Q: What does r²SCAN give for ordered Hg0.25Zn0.75Se0.25Te0.75 (space group No. 160) (P = 3 GPa)?
A: The change in cell volume is -5.273 %.

Q: What does HSE06 give for GaMoO4F (space group No. 129) (P = 12 GPa)?
A: The change in cell volume is -8.973 %.